formula	space group	system	method	remark	result	experiment
Ti2PtNiSi2	P21/m	-	DFT-PBE	doubtful: it includes the strain energy of another functional's geometry	formation energy -0.91 eV per atom	-
CdHgTe2	P3m1	-	DFT-PBE	-	lowest q = 0 optical phonon frequency ν_opt (minus sign if imaginary) 23.21 cm⁻¹	-
Sr2RuSnO6	P4/mmm	at 8 GPa	DFT-PBE	not the ground state; doubtful	total magnetic moment per atom 0.17 Bohr magnetons per atom	-
PdPtSi₂	Pmn2₁	-	DFT-PBE	-	mean atomic volume 15.2 Å³/atom	-
Sn₂K	Fd-3m	at the lattice parameters of KBi₂	PBE+D3(BJ)	doubtful	density of states within about 0.2 eV of the Fermi energy 0.985 states/eV per atom	-
cubic GaN	-	-	DFT-PBE	-	computed E_g 1.54 eV	band gap 3.3 eV (zincblende, 0 K)
SrPd2As2	P4/mmm	-	PET-OMat-S (machine-learned potential)	without LO-TO splitting	highest optical phonon frequency at Γ 200 cm⁻¹	-
periclase (MgO)	-	-	DFT (LDA)	doubtful: it includes the strain energy of another functional's geometry	formation energy -3.15 eV per atom	formation enthalpy -3.118 eV/atom (NaCl type, 298 K)
WSe2	P63/mmc	on the lattice of WS2	r2SCAN+rVV10	-	G_Hill 72.14 GPa; Young's modulus E in the Hill approximation 178.1 GPa; elastic modulus C11 293.6 GPa; elastic modulus C12 66.53 GPa; elastic modulus C13 46.16 GPa	WSe2 (P63/mmc): Young's modulus 258.6 GPa (monolayer)
Al₃YO₆	R3	-	DFT-PBEsol	-	formation energy -3.21 eV per atom	-
SrPtGe3	I4mm	-	DFT-r2SCAN	doubtful: it includes the strain energy of another functional's geometry	formation energy -0.65 eV per atom	-
AlGaCu₂O₄	Pnnm	biaxially strained by -3% in the (001) plane	DFT-PBEsol	-	effective mass of electrons 0.62 mₑ	-